When ordered PbS0.5Se0.5 (R-3m, #166) (+1% isotropic strain within the (0001) plane) is calculated with r²SCAN (remark: without LO-TO splitting), the ω_max(Γ) is 188 1/cm.

When VReS3Se (P3m1, #156) is calculated with LDA, the near-Fermi-level density of states (DOS, window half-width ≈ 0.2 eV) is 0.934 states/eV per atom and the maximum site-projected spin moment is 0.000 μ_B.